DFT results

## Ti2NbAl3 (Cmmm)
HSE06 results
E_form: -0.4 eV per atom

## ScTiAu2 (P4/mmm, #123)
PET-OMat-S (machine-learned potential) results
E_form: -0.6 eV per atom

## NbTa2Mo6 (P-31m, #162)
PBEsol results
E_form: -0.1 eV per atom

## Hf3ZrCN3 (Immm)
rev-vdW-DF2 results
remark: doubtful: it includes the strain energy of another functional's geometry
E_form: -1.8 eV per atom